(10$\bar{1}$) CaPb$_2$S$_3$ surface [No. 12] by r2SCAN+rVV10 => specific surface energy 0.43 J/m²
Mg2Zn [P63/mmc], (10-11) surface by DFT (r2SCAN) => specific surface energy 0.62 J/m²
(0001) Cs$_2$BaSc$_9$Hf$_6$N$_{18}$ surface [No. 162] by DFT (r2SCAN) => specific surface energy 1.95 J/m²
(012) cesium tungstate surface [No. 62] by r2SCAN+rVV10 (remark: perhaps lowered by a distortion) => specific surface energy 0.38 J/m²
Ag3Ga4O8 [R-3m], (20-25) surface by DFT (r2SCAN) => specific surface energy 0.97 J/m²
(110) Co$_{14}$Al surface [No. 136] by DFT (r2SCAN) => specific surface energy 2.25 J/m²
CuSb [P63/mmc], (0001) surface by DFT (PBEsol) => specific surface energy 0.66 J/m²
(211) AgBi$_5$Nb$_4$O$_{18}$ surface [No. 26] by DFT (r2SCAN) => specific surface energy 0.97 J/m²
Cs4Mg3GeI12 [R-3m], (01-15) surface by r2SCAN+rVV10 => specific surface energy 0.19 J/m²
(221) CaFe$_4$P$_2$ surface [No. 136] by DFT (r2SCAN) => specific surface energy 1.41 J/m²
(110) cubic hafnium oxide surface by DFT (r2SCAN) (remark: perhaps lowered by a distortion) => specific surface energy 1.38 J/m²
(121) Pt$_4$Ge surface [No. 87] by DFT (r2SCAN) => specific surface energy 1.02 J/m²
Ac3GeS2 [Pmma], (010) surface by DFT (r2SCAN) => specific surface energy 0.61 J/m²
K2NiCu4F2 [P4/nmm], (001) surface by DFT (r2SCAN) => specific surface energy 0.07 J/m²
(001) Cu$_2$GaBTe$_4$ surface [No. 121] by r2SCAN+rVV10 => specific surface energy 0.63 J/m²
(114) scheelite scandium vanadate surface by DFT (r2SCAN) => specific surface energy 0.93 J/m²
(011) Sc$_2$Hf$_2$ZrSi$_3$ surface [No. 63] by DFT (r2SCAN) => specific surface energy 1.81 J/m²
Ti7AgGa2 [P4/mmm], (115) surface by DFT (PBEsol) => specific surface energy 2.03 J/m²
(011) cesium bismuth molybdate surface [No. 49] by DFT (r2SCAN) => specific surface energy 0.24 J/m²
Re3TcGa2Al2Si4 [P4mm], (0 0 1) surface plane by DFT (r2SCAN) (remark: may be polar) => specific surface energy 1.95 J/m²
(110) zinc-blende GeSi surface [No. 216] by DFT (r2SCAN) => specific surface energy 1.44 J/m²
Ta4FeSiB2 [I4/mcm], (112) surface by DFT (r2SCAN) => specific surface energy 3.24 J/m²
(0001) CsInB$_2$N$_2$ surface [No. 194] by DFT (r2SCAN) => specific surface energy 0.03 J/m²
Na3SeF [Pm-3m], (310) surface by DFT (r2SCAN) => specific surface energy 0.52 J/m²
(122) Mg$_4$Te$_3$S surface [No. 25] by r2SCAN+rVV10 => specific surface energy 0.50 J/m²
(001) NbPS surface [No. 71] by r2SCAN+rVV10 => specific surface energy 0.81 J/m²
(310) Th$_4$Ir$_3$ surface [No. 220] by DFT (r2SCAN) => specific surface energy 1.28 J/m²
(0001) Ti$_3$Nb$_2$Au$_3$C$_4$ surface [No. 194] by DFT (PBEsol) => specific surface energy 1.14 J/m²
Zn3SbTe2 [Cmc21], (150) surface by r2SCAN+rVV10 (remark: perhaps lowered by a distortion) => specific surface energy 0.38 J/m²
D023 TiAl3 [I4/mmm], (114) surface by DFT (r2SCAN) => specific surface energy 1.46 J/m²
(001) Na$_4$Zn$_3$Se$_5$ surface [No. 62] by DFT (r2SCAN) => specific surface energy 0.41 J/m²
(111) CaPt$_{12}$Zn$_3$ surface [No. 229] by DFT (r2SCAN) => specific surface energy 1.47 J/m²